Compound & Space group & System & Method & Remark & Result \\
\hline
Nb interface diffusion at the Rh(111) ∥ α-Al2O3(0001) CSL interface (Al-terminated) & - & 3:1 surface unit cells, twist angle 30°, in-plane strain in Al2O3 of -2.2% and -2.2% & RPBE & the same calculation in r2SCAN missed its lab check; an idealized interface; the cell's two interfaces act on each other across the thin layer & energy of the substitutional Nb above the most stable state of Nb there 0.00 eV \\
H2O(ads) → OH(ads) + H(ads) on Mo(321) at a Br precoverage of 7.2 nm⁻² & - & cell cross-section 1.11 nm^2 & harmonic transition-state theory on optB88-vdW//rev-vdW-DF2 & the same calculation in rev-vdW-DF2 missed its lab check on clean surfaces' barriers & log10 of the forward rate constant in s⁻¹ (200 °C) 8.3; log10 of the forward rate constant in s⁻¹ (300 °C) 9.1; log10 of the forward rate constant in s⁻¹ (400 °C) 9.6; log10 of the backward rate constant in s⁻¹ (300 °C, per site at unit coverages) -1.8 \\
β-Ga2O3 & C2/m & Fe on Ga's site next to Mg on Ga's site, charge -1, spin 5/2, on the Ga site with 6 O at a mean 2.00 Å and the Ga site with 6 O at a mean 2.00 Å, about C1 symmetry, nucleus: O with 2 Ga at 1.83 to 1.93 Å and 1 Fe at 1.99 Å, 1.99 Å from the atom with the most spin & DD-PBE0 on HSE06 geometries & - & isotropic ¹⁷O hyperfine coupling a -13.0 MHz; axial ¹⁷O hyperfine coupling b (A∥ = a + 2b) -2.49 MHz; quadrupole coupling eQVzz/h of ¹⁷O 4.39 MHz; net spin on the atom (in its Voronoi cell) 0.115 electrons \\
reaction of Ta(CH3O)2I3 with CH3OH to form Ta(CH3O)3I2 and HI in the gas phase & - & - & r2SCAN-D4//ωB97X-D3(BJ) & the same calculation in ωB97M-V missed its lab check on transition metals' reaction enthalpies & reaction enthalpy at 298 K -23.0 kJ/mol \\
Ru(0001) with hcp-site O at one-quarter-monolayer coverage in a (2×2) arrangement & - & band of the antisymmetric deformation of CH3 bonded to N (mixed with the umbrella of CH3 bonded to N; the higher in wavenumber of 2 such; 16 modes per cell) at the reacting site after the step Hf(NMe2)4 → Hf(NMe2)3* + NMe2*, supercell cross-section 1.0 nm² & r2SCAN+rVV10 & such values missed their lab check in r2SCAN+rVV10; the product may have lower forms & harmonic wavenumber of the band's lowest mode 1437 cm-1; harmonic wavenumber of the band's highest mode 1510 cm-1 \\
adsorbate-free Ta(110) & - & surface Ta atom (bonded to 10 Ta, and to F and W of the adsorbate; level with the adsorbate-free surface's top heavy atom) beside reacted WF6 (split into F4W (on Ta) and 2 × F (on Ta)), at a coverage of 0.81/nm² & RPBE ΔSCF on r2SCAN+rVV10 geometries & its lab check passed, but had no case like this; other products may be lower & core-level Ta 4f7/2 binding energy (from the Fermi level, calibrated to one measured line) 22.08 eV; core-level Ta 4f7/2 binding-energy shift (relative to the substrate's own line) 0.51 eV \\
ditungsten nitride (W2N) & I41/amd & Co hopping between interstitial positions & r²SCAN & - & Bader charge of Co (in the lowest state) -0.89 e; magnetic moment of Co (in the lowest state) 0 μB; relaxation volume (in the lowest state) 14.6 Å³; shortest Co-W distance (in the lowest state) 2.16 Å \\
suspended 6-cation-layer-thick TiO2 membrane cut parallel to the (101) plane of anatase (I41/amd) & - & 2×1 in-plane supercell, bare slab, 2 Ga replacing Ti plus 1 O vacancy in a 39 Å² cell, dopants in the topmost cation layer & r2SCAN+rVV10 & not checked against measurements & mean effective coordination number of Ga 4.45; mean bond length of Ga 1.891 Å; mean Bader charge of Ga 1.93 e; shortest distance from Ga to Ga 2.77 Å; shortest distance from Ga to O vacancy 2.16 Å; mean change in the bond vectors far from the dopants 0.01 Å \\
(Bi, Sc) co-substituted perovskite SrTiO3 (2 Bi on Sr sites and 2 Sc on Ti sites per 8 formula units) & - & one special quasirandom structure, stress-free, SG Cc, pseudocubic axes a ≤ b ≤ c, single domain, 0 K, clamped & LDA & the same calculation in r2SCAN+rVV10 missed its lab check; the cell is polar, so this may be a frozen ferroelectric's response; omits the quantum motion that keeps real SrTiO3 non-polar & mean static permittivity 61.7; static permittivity along a 98.0; static permittivity along b 43.5; static permittivity along c 43.5 \\
RuCl2(CO)3 adsorbed on Al-terminated RuAl(100) precovered with 3.7 C2H5 per nm² & - & 1.07 nm² cell & RPBE//rev-vdW-DF2 & the same calculation in rev-vdW-DF2 missed its lab check on clean surfaces; the layer rearranges into a higher form than its reference, and a lower one may exist; an adsorbed state may be short-lived; it may split as it lands; it binds differently on the clean surface & change in adsorption energy from the clean surface (positive if weaker) 1.97 eV \\
monoclinic ZrO2(-111) hydroxylated to 4.5 bridged OH groups/nm² & - & surface Zr atom (bonded to 6 O and H, and to C of the adsorbate; 1.3 Å below the adsorbate-free surface's top heavy atom) beside intact adsorbed ZnEt2, at a coverage of 0.75/nm² & r2SCAN on r2SCAN+rVV10 geometries & a bond of the surface opens & Bader charge of Zr (ground state) 2.63 e; Bader charge of Zr (with the core hole, counting its charge) 2.61 e \\
Si2Cl6 on θ-TaN(0001), clean Ta-terminated slab & - & intact molecule, surface coverage 1.12 nm^-2 & r2SCAN+rVV10 & the surface is metastable, as it has a lower form; at best metastable, as a reacted form is lower in r2SCAN+rVV10 & net Bader charge on the adsorbate -0.27 e; work function change on adsorption -1.28 eV \\
gaseous PtOF & - & name: fluorooxoplatinum & binary-encounter-Bethe (BEB) theory on G0W0 levels//ωB97X-D3(BJ) & not checked against measurements; a ground state's spin is unsure & peak total electron-impact ionization cross section 8.56 Å²; electron energy at the peak of the ionization cross section 93 eV \\
Si (001) 2x1 (clean surface) & - & reaction B(CH3)3(g) → B(CH3)2* + CH3* (dissociative adsorption; the two halves go to the two atoms of one dimer) at whichever two nearby dimer atoms give the lowest path (bare Si and bare Si), slab area 2.36 nm² per cell & transition-state theory on r2SCAN+rVV10 & this method missed its lab check on barriers & log10 of the rate of crossing the barrier in s⁻¹ (from the gas at 1 Torr, per free site, 400 °C) 2.7; log10 of the rate of crossing the barrier in s⁻¹ (from the gas at 1 Torr, per free site, 600 °C) 2.1; log10 of the rate of crossing the barrier in s⁻¹ (from the gas at 1 Torr, per free site, 800 °C) 1.8; log10 of the rate of crossing the barrier in s⁻¹ (from the gas at 1 Torr, per free site, 1000 °C) 1.6; log10 of the rate constant of crossing the barrier in s⁻¹ (from the adsorbed state, 400 °C) 10.7; log10 of the rate constant of crossing the barrier in s⁻¹ (from the adsorbed state, 600 °C) 11.0 \\
aqueous cleavage of the Si-O bond of Si-OH at a corner of the cube Si8O12, whose other corners bear H (a cluster model of SiO2) by water & - & +3 explicit H2O, pure H2O, associative & PBE0-D3(BJ)/SMD//B3LYP-D4 & this method missed its lab check; the change with temperature is unreliable & log10 of the Eyring rate per bond in s⁻¹ (80 °C, in pure water) -2.3; log10 of the Eyring rate per bond in s⁻¹ (160 °C, in pure water) -1.4 \\
amorphous indium-zinc oxide (1:1 In:Zn) & - & O atom (bonded to 4 Zn; 3.46 Å from the defect) at interstitial H (charge -1; as a hydroxyl; nearest metals Zn at 2.4 Å, Zn at 2.5 Å, Zn at 2.8 Å, Zn at 2.8 Å and Zn at 2.8 Å) & r²SCAN & not checked against measurements; a learned potential made the glass; it may ionize in a larger cell; metals trap two of the electrons, and in HSE06 such forms are almost never as stable as charge +1; without the cell's charged background, about 0.2 eV higher per unit of positive charge; with the core hole its sign may differ & initial-state O 1s binding-energy shift (relative to its element's mean in the defect-free film) 0.07 eV; initial-state O 1s binding-energy shift (relative to the same atom without the defect) 0.01 eV \\
hafnium(IV) oxide (HfO2) & Pca21 & F–F complex (FO–FO), charge +1, spin 1/2, on the O site with 3 Hf at a mean 2.10 Å and the O site with 3 Hf at a mean 2.10 Å, about C1 symmetry, nucleus: Hf with 7 O at 2.04 to 2.27 Å, 5.8 Å from the atom with the most spin & PBEsol on HSE06 geometries & hardly checked against measurements for such a metal; this charge is never the stable one; the electron may be partly the host's own; the orbital term is left out, and may be large; the isotropic part lacks core polarization & isotropic ¹⁷⁷Hf hyperfine coupling a 15.4 MHz; axial ¹⁷⁷Hf hyperfine coupling b (A∥ = a + 2b) 0.44 MHz \\
Sc substituting for one Cu atom at a depth of 3.5 Å in Al-terminated θ-CuAl2(001) & - & Sc shifts off the site during geometry optimization & rev-vdW-DF2 & in this small cell a structure with slid planes lies lower & height of Sc above the clean surface's top atoms -3.02 Å; displacement of Sc from the lattice site 0.98 Å; distance from Sc to the nearest Al 2.74 Å; distance from Sc to the nearest Cu 2.75 Å; Bader charge of Sc 1.16 e; largest displacement of a host atom 1.14 Å \\
wurtzite ZnO & P63mc & N on O's site next to interstitial Li, charge +1, spin 1/2, about Cs symmetry, nucleus: Li with 3 O at 1.92 to 1.94 Å and 6 Zn at 2.38 to 2.48 Å, part of the defect, 2.45 Å from the atom with the most spin & PBEsol on HSE06 geometries & - & isotropic ⁷Li hyperfine coupling a -1.63 MHz; axial ⁷Li hyperfine coupling b (A∥ = a + 2b) 1.00 MHz; quadrupole coupling eQVzz/h of ⁷Li -0.14 MHz; net spin on the atom (in its Voronoi cell) -0.001 electrons \\
alpha-AlF3 (01-12), 6-fold coordinated site & - & ligand transfer F* + NbCl5 → Cl* + NbFCl4, which hands Cl to a top Al atom (originally bonded to 6 F), 1.92 nm^2 surface supercell & r2SCAN+rVV10 & - & length of the new Cl-Al bond in the product 2.14 Å \\
reaction of HF with Ge(OH)3(NHGeF3) in water to give GeF4 and Ge(OH)3(NH2) & - & in pure water, 1 M undissociated molecules, continuum solvation only & LC-ωPBE-D3(BJ)/SMD//B3LYP-D4 & checked against only a few measurements; the continuum hydrates HF too weakly & Gibbs energy of reaction at 25 °C 2.3 kJ/mol \\
β-Si3N4 & P63/m & Ge on Si's site next to interstitial H, net spin 0 μB at charge +1 and 1 μB at charge 0 & HISS + one-dimensional multiphonon theory with HSE06 coupling & it has rearranged away from the named sites; one charge is never the lowest (negative U); one vibration describes it poorly; such values missed their lab check badly, and real capture can be far faster & direct multiphonon capture cross-section at 300 K (hole capture at charge 0) 3.2e-20 cm² \\
reactant-side complex (gas-phase protolysis, Ti(CH3)Cl3 + N2H4 → Ti(NH2NH)(CH3)Cl2 + HCl) & - & multiplicity = 1 & ωB97X-D3(BJ) & - & H-Cl distance (bond that the reaction forms) 2.54 Å; H-Cl Mayer bond order (bond that the reaction forms) 0.05 \\
elementary step Al(CH3)F* + * → AlF* + CH3* on Al-terminated NiAl(100) & - & - & harmonic transition-state theory on optB88-vdW//rev-vdW-DF2 & the same calculation in rev-vdW-DF2 missed its lab check on barriers & log10 of the forward rate constant in s⁻¹ (200 °C) 6.7; log10 of the forward rate constant in s⁻¹ (300 °C) 7.7; log10 of the forward rate constant in s⁻¹ (400 °C) 8.4; log10 of the backward rate constant in s⁻¹ (300 °C, per site at unit coverages) 4.6 \\
initially unpassivated rhodium (111) surface with sulfur adsorbed to an areal density of 12.1 atoms/nm² & - & reaction H2S(g) → S(surface) + H2(g), 0.75 nm^2 surface supercell & rev-vdW-DF2//r2SCAN+rVV10 & r2SCAN+rVV10 missed its lab check; a rebuilt layer, which a real surface needn't reach; r2SCAN+rVV10's magnetism here may be an artefact & mean reaction energy (from zero up to this coverage) -1.33 eV \\
TiSi & Pnma & S migration by the interstitial mechanism, at the highest saddle for diffusion in three dimensions, S next to 2 Si and 3 Ti & r²SCAN & - & vibrational energy ħω of S in the fixed host (lower of two modes across the path) 48 meV; vibrational energy ħω of S in the fixed host (higher of two modes across the path) 61 meV \\
amorphous gallium-zinc oxide (2:1 Ga:Zn) & - & O atom (bonded to 2 Ga and 1 Zn; 2.93 Å from the defect) at an O vacancy holding one H (charge -1; as H on metal; the missing O was bonded to 2 Ga and 2 Zn; nearest metals Ga at 1.6 Å, Ga at 2.1 Å, Zn at 2.4 Å, Zn at 3.3 Å and Zn at 3.4 Å) & LAK on r2SCAN geometries & such values missed their lab check; a learned potential made the glass; metals trap two of the electrons; includes a lasting rearrangement of the glass & quadrupole coupling C_Q of ¹⁷O 5.22 MHz \\
free-standing (001) slab of antipolar orthorhombic (Pbca) ZrO2 with 6 cation layers & - & indexed to lattice parameters 10.1, 5.3 and 5.1 Å, clean slab, each 53 Å² surface cell containing 1 O vacancy and 2 Gd on second-cation-layer Zr sites & one-shot HSE06 on r2SCAN+rVV10 orbitals and geometries & not checked against measurements & solution energy (taking up bixbyite Gd2O3 and giving off monoclinic ZrO2) -0.394 eV per Gd \\
trinickel silicide (Ni3Si) & Pm-3m & In incorporated on the Ni sublattice (InNi) & PBEsol on r2SCAN geometries & not checked against measurements & solution energy (against bulk In and bulk Ni) 1.92 eV \\
Mg/Mo co-doped zinc-blende AlN (37.5% Mg and 12.5% Mo, as fractions of cation sites) & - & fully relaxed, single Al24Mg18Mo6N48 SQS & LDA & not checked against measurements & lattice constant a 4.506 Å \\
Ni(CH2CHCH2)2 on Si-terminated NiSi2(111) with a preadsorbed N(CH3)2 density of 2.6 × 10¹⁴ cm⁻² & - & cell cross-section 1.15 nm^2 & rev-vdW-DF2 & - & shortest bond from adsorbate Ni to surface Si 2.36 Å; shortest bond from adsorbate Ni to surface Ni 2.54 Å; shortest bond from adsorbate C to surface Si 1.93 Å; longest Ni-C bond length within the adsorbate 2.22 Å; longest C-C bond length within the adsorbate 1.49 Å \\
amorphous In-Ga-Zn-O (In:Ga:Zn = 5:1:3) & - & H on metal at interstitial H (charge -1) & LAK on r2SCAN geometries & such values missed their lab check, which had only other elements; a learned potential made the glass; some sites include a lasting rearrangement of the glass; most sites probably have a lower form & size of the quadrupole coupling C_Q of ²H (mean over 24 sites) 0.054 MHz; size of the quadrupole coupling C_Q of ²H (lowest of 24 sites) 0.023 MHz; size of the quadrupole coupling C_Q of ²H (highest of 24 sites) 0.098 MHz; scatter (1σ) of the size of the quadrupole coupling C_Q of ²H (over 24 sites) 0.021 MHz; size of the quadrupole coupling C_Q of ²H (mean over the 8 sites where it's bonded to 2 In) 0.054 MHz; size of the quadrupole coupling C_Q of ²H (mean over the 8 sites where it's bonded to 1 In and 1 Zn) 0.057 MHz \\